1. Nb2WTiSi4 (space group Pmm2, #25): hybrid DFT (HSE06) density of states within about 0.4 eV of the Fermi level 0.362 states/eV per atom
2. PdPtLa<sub>2</sub>, (11-20) film, about 8 Å thick ({110} on the underlying cubic axes): HSEsol (remark: doubtful: this k-mesh is coarse for a metal) work function 3.3 eV
3. tetragonal SnPb<sub>4</sub>S<sub>5</sub> (110) surface (space group I4/m), 19.7 Å film: DFT (r2SCAN) electron affinity 3.4 eV
4. hexagonal AlCu<sub>2</sub>Ti (10-10) surface (space group P6<sub>3</sub>/mmc), 10.6 Å film: EAM (force field) surface energy 1.6 J/m²